Simulation summary

the antipolar Pbca phase of Hf0.5Zr0.5O2 with Ga substituted on 6.25% of the cation sites and 1.56% of the O sites vacant for charge compensation (in-plane lattice fixed to the polar phase's (001) plane at -2% biaxial strain, most stable orientation of this phase, one Hf15Zr15Ga2O63 special quasirandom structure) was studied in DFT (PBEsol) (remark: not checked against measurements), where its calculated band gap (counting any defect levels) equals 3.60 eV.
Within DFT (PBEsol), polar o-Hf0.5Zr0.5O2 with 6.25% of the cations replaced by Ga and 1.56% of the O sites left vacant as compensation (fully relaxed, single Hf15Zr15Ga2O63 SQS) (remark: not checked against measurements) is found to have a calculated band gap (counting any defect levels) of 3.57 eV.
P21/c HfO2 co-doped with 3.12% La and 3.12% Sc on the cation sublattice, charge-compensated by vacancies on 1.56% of O sites (fully relaxed, single Hf30LaScO63 SQS) was studied in HSE06 hybrid DFT (remark: not checked against measurements), where its calculated band gap (counting any defect levels) equals 5.16 eV.
Within HSE06 on r2SCAN+rVV10 geometries, polar o-Hf0.5Zr0.5O2 with 6.25% of the cations replaced by Ca and 3.12% of the O sites left vacant as compensation (mechanically free, single SQS configuration Hf15Zr15Ca2O62, uniform polarization flip, spacer layers turn polar and polar layers turn into spacers) is found to have a calculated band gap (at the transition state) of 5.26 eV.
Within HSE06 on r2SCAN+rVV10 geometries, tetragonal (P42/nmc) ZrO2 with Al on 12.5% of the cation sites, Ge on 6.25% of the cation sites and compensating vacancies on 3.12% of the O sites (stress-free, one quasi-random Zr26Al4Ge2O62 cell) (remark: not checked against measurements; the tetragonal cell is distorted, and is tetragonal only on average) is found to have a calculated band gap (counting any defect levels) of 5.33 eV.
In-Nb co-doped m-HfO2 (P21/c), 6.25 cat% In and 6.25 cat% Nb (fully relaxed, single Hf28In2Nb2O64 SQS) was studied in r2SCAN+rVV10 (remark: not checked against measurements), where its calculated band gap (counting any defect levels) equals 3.49 eV.
polar orthorhombic (Pca21) ZrO2 with La on 3.12% of the cation sites, Al on 3.12% of the cation sites and compensating vacancies on 1.56% of the O sites (stress-free, one quasi-random Zr30LaAlO63 cell) was studied in HSE06 hybrid DFT (remark: not checked against measurements), where its calculated band gap (counting any defect levels) equals 5.01 eV.
planar-constrained hexagonal h-AlN with 4.17% of the cations replaced by In (fully relaxed, single Al46In2N48 SQS) was studied in DFT (PBEsol) (remark: the same calculation in HSE06 missed its lab check), where its calculated band gap (counting any defect levels) equals 2.99 eV.